## AlNi2Cu5 (C2/m)
MGGAC results
computed electronic band gap: 0.00 eV

## LaCu3O4 (Pm-3n)
MS1 results
computed electronic band gap: 0.00 eV

## monoclinic NbCr3C2N2 (C2/m, monoclinic)
rMS-RPBEl results
computed electronic band gap: 0.00 eV

## trigonal Sn2Mg2SeTe3 (P3m1, trigonal)
vdW-DF-C09 results
computed electronic band gap: 0.20 eV

## tetragonal Tl5AgO2Te (P4/mmm, tetragonal)
DFT-LDA results
computed electronic band gap: 0.00 eV

## monoclinic Sr2YScAg4Zn4 (C2/m, monoclinic), [001]–[010] shear strain: +1.12%
r²SCAN+SOC results
computed electronic band gap: 0.00 eV

## monoclinic SiSe2 (silicon diselenide) (P21/c, monoclinic), uniaxial [010] strain of -1%
PBE0-1/3 results
computed electronic band gap: 4.49 eV
measured: unstrained SiSe2 (phase not stated): band gap = 2.4 eV

## orthorhombic Cu3BrI2 (Imm2, orthorhombic)
HSE06 hybrid DFT results
computed electronic band gap: 2.55 eV